First-principles data

Crystal & Space group & Theory & Remark & Result \\
\hline
Ti-W-Al compound Ti3W3Al2 & R32 & optB88-vdW & - & density of states within about 0.2 eV of the Fermi energy 1.131 states/eV per atom \\
TiFe2Al5 & I4/mmm & PBEsol & doubtful: it relaxed to a cell whose proportions differ from the given one's by over 8% & density of states within about 0.2 eV of the Fermi energy 0.884 states/eV per atom; spin polarization near the Fermi level -34.97 %; G_VRH 72.42 GPa; E_Hill 183.9 GPa; elastic modulus C11 251.8 GPa; elastic modulus C12 47.96 GPa \\